PBEsol predicts that the sodium lithium actinium antimonide NaLi2AcSb2 in #164 has a bulk modulus B of 40 GPa.
LDA gives URhIn in P-62m (+1.5% biaxial strain in the (0001) plane) a theoretical bandgap energy of 0.00 eV.
PET-OMat-S (machine-learned potential) predicts that SbGaN2 in #156 (at a pressure of 3 GPa) has a cell volume per atom of 15.4 Å3/atom.
HSE06 predicts that Ga2In3BP6 in #156 has a theoretical bandgap energy of 0.63 eV.